DFT results

At the r2SCAN level, BaZnGe (P-6m2, hexagonal) shows a per-atom electron population of the occupied Ge(4p) states of 4.2 and a centre of gravity of the occupied Ge 4p states with respect to the Fermi energy of -1.93 eV.
At the r²SCAN+rVV10 shifted to the HSE06 gap level, C13H7Cl2N2O2 (P-1, triclinic) shows a calculated energy difference ΔE (absorption onset minus band gap) of 0.06 eV, a direct absorption edge (α = 10 μm⁻¹) of 2.17 eV, a direct-transition absorption coefficient α(589 nm) of 0.00 per μm and a η_max of an ideal 0.5 μm thick solar cell (direct transitions only) of 7.6 %.
At the r2SCAN level, Nb2IrPd (P4/mmm, tetragonal) shows an interband ε2 at 0.5 eV of 28, an interband ε2 at 0.75 eV of 30, an interband ε2 at 1 eV of 30, an interband ε2 at 1.25 eV of 42, an interband ε2 at 1.5 eV of 38 and an interband ε2 at 2 eV of 28.
At the r2SCAN level, TaFe3 (R3m, rhombohedral) shows an average Bader charge of Ta of 0.92 e and an average Bader charge of Fe of -0.31 e.
At the r²SCAN+rVV10 level, Tl4UTe5 (I4/m) shows a net spin moment of 0.2 μB per atom.
At the r²SCAN+rVV10 level, Tl3Bi2PuS6 (C2/m, monoclinic) shows an electron effective mass of 0.36 mₑ.
According to r²SCAN+U, K2NpPuBr8 (P-1, triclinic) has a net spin moment of 0.8 μB per atom.
At the r²SCAN+rVV10 level, CsNa2BS3 (Pmmn) shows an EFG Vzz (Cs) of -9.96 ×10²¹ V/m², a quadrupole asymmetry parameter for cesium of 0.23, a size of the Cs NMR quadrupolar coupling CQ of 0.826 MHz, a Cs NQR frequency ν_NQR (highest line) of 0.176 MHz, an EFG Vzz (Na) of 0.69 ×10²¹ V/m² and a quadrupole asymmetry parameter for sodium of 0.03.
At the r2SCAN level, Sc2HfNi4Ge4 (Immm, orthorhombic) shows an avg. Im ε_inter for λ from 800 to 2500 nm of 28.
At the r2SCAN level, Sr2Ti7O16 (R-3, rhombohedral) shows an average volume of strontium atoms by Bader partitioning of 15.2 Å3, an average volume of titanium atoms by Bader partitioning of 6.9 Å3 and an average volume of oxygen atoms by Bader partitioning of 11.8 Å3.
At the r²SCAN+rVV10 level, Y4NBr3Cl2 (C2/m, monoclinic) shows a size of the Cl NMR quadrupolar coupling CQ of 3.34 MHz and a Cl NQR frequency ν_NQR (highest line) of 1.86 MHz.
According to r2SCAN, CaScAuSn (F-43m) has an interband ε2 at 0.5 eV of 20, an interband ε2 at 0.75 eV of 28, an interband ε2 at 1 eV of 37, an interband ε2 at 1.25 eV of 21, an interband ε2 at 1.5 eV of 17 and an interband ε2 at 2 eV of 14.